Calculated properties

Calculations on the initial uptake of HfCl4 after the inhibitor acetic acid (100 Pa; a full layer wherever it stays) on TiN(111) having a complete layer of O at the next N positions with H on one O in three, as against amorphous SiO2 with 4.1 OH/nm² (10 Pa precursor partial pressure) with transition-state theory on r2SCAN+rVV10 (no better than guessing on published processes) (remark: this method missed its lab check on sticking probabilities; first steps on ideal surfaces, not a film's selectivity; one patch of a glass that a learned potential made; the limits are for a further step that takes 1 s or no time; the slab has a lower form; this approach missed its lab check on selectivity; uptake on SiO2 may be too low; uptake on oxidised TiN is rough) yield a lower bound of log10 of the oxidized-TiN-to-SiO2 uptake-rate ratio at 150 °C of 0.0 and an upper end of the estimated range of log10 of the oxidized TiN to SiO2 uptake rate ratio at 150 °C of 2.5.